Simulation summary

formula & space group & system & method & cell volume per atom [Å³ per atom] \\
\hline
orthorhombic CoGe$_2$ & Cmce, no. 64 & +1.5% biaxial strain in the (100) plane & DFT (r2SCAN) & 14.4 \\
RbAlSi & P-6m2 & - & hybrid DFT (HSE06) & 30.4 \\
tetragonal ZrSnO$_4$ & I$\bar{4}$m2, no. 119 & - & SevenNet-l3i5 (machine-learned potential) & 14.6 \\
hexagonal La$_2$Ni$_3$Ge & P$\bar{6}$m2, no. 187 & -1% biaxial strain in the (0001) plane & MACE-MPA-0 (machine-learned potential) & 20.2 \\
monoclinic SnSi$_3$Ge$_2$N$_8$ & Pm, no. 6 & - & DFT (LDA) & 11.6 \\
tetragonal Mo$_2$GeSi$_3$ & P4mm, no. 99 & - & hybrid DFT (HSE06) & 13.6 \\
trigonal WHfTiO$_6$ & P312, no. 149 & - & DFT (LDA) & 10.8 \\
tetragonal Cs$_3$RbPd$_2$H$_8$ & P$\bar{4}$, no. 81 & - & DFT (r2SCAN) & 23.7 \\